First-principles data

- hydroxylated (101) face of α-cristobalite SiO$_2$ with 4.9 OH nm⁻² present as single silanols, band of the Si-O stretch of OH bonded to Si (mixed with the bend of OH bonded to Si; motion of the slab's own bonds; 5 modes per cell) at the reacting site before the step O-H* + HfCp(NMe2)3 → O-Hf(NMe2)3* + CpH, cell covering 1.6 square nanometres: PBEsol (remark: not checked against measurements) I$_{IR}$ per cell (E ⊥ surface) 300 km/mol